Simulation summary

Crystal & Symmetry & System & Functional & Remark & Formation energy [eV per atom] \\
\hline
ordered YSn$_{0.5}$Ge$_{0.5}$ & No. 38 & 3 + 3 superlattice & LDA & doubtful: it includes the strain energy of another functional's geometry & -0.88 \\